compound, space group, system, theory, density of states within about 0.4 eV of the Fermi level [states/eV per atom], spin polarisation near the Fermi level [%], net spin moment of the cell [μB], largest spin moment on one atom [μB]
L12 MnNi3, No. 221, "magnesium incorporated on the manganese sublattice, 25% Mg", PBEsol, 1.201, 8.60, 14.56, 3.026